Calculated properties

With r²SCAN molecular dynamics, we obtain for the recoil ejection of HCl from the surface of hydroxylated monoclinic HfO2(001), with 7.6 bridging OH per nm², then modified (added HCl: 7.6 per nm²) (kick along the outward normal to the group HCl as a whole, which has no covalent bonds to the surface and whose Cl is outermost, 1.06 nm² cell at 0 K, one trajectory after a recoil of 0.3624 eV) a Δz of HCl at 38.8 fs of 0.51 angstrom, a Δz of HCl at 83.8 fs of 1.01 angstrom and a Δz of HCl at 139.3 fs of 1.5 angstrom.